Computed values

MACE-MPA-0 (machine-learned potential) gives Pb3O2Se in #139 a frequency of the lowest Γ-point optical mode (negative values denote imaginary frequencies) of -195.3 cm^-1.
DFT (LDA) predicts that the strontium titanium tantalum oxide Sr2TiTaO6 in #123 (remark: doubtful: it includes the strain energy of another functional's geometry) has an E_f of -3.44 eV per atom.
PET-MAD-S 1.6 (machine-learned potential) predicts that Tl3ClBr2 in #187 (remark: without LO-TO splitting) has a highest optical phonon frequency at Γ of 140 cm^-1.
r2SCANh predicts that the cadmium mercury zinc telluride CdHg2Zn2Te5 in #44 (uniaxially strained by +2.25% along [100]) has a calculated bandgap energy of 1.02 eV.